First-principles data

La2Rh2PtSi3 (space group Amm2); DFT-r2SCAN; La 5d electron count per atom (filled states): 2.1; occupied La 5d band center relative to the Fermi level: -2.88 eV; La 4f electron count per atom (filled states): 0.2; occupied La 4f band center relative to the Fermi level: -2.19 eV; Rh 4d electron count per atom (filled states): 8.3; occupied Rh 4d band center relative to the Fermi level: -3.28 eV
Sn2PdSr (space group #63); DFT-r2SCAN; width of the hyperbolic frequency range: 0.00 eV; average imaginary part of the interband relative permittivity (800–2500 nm): 20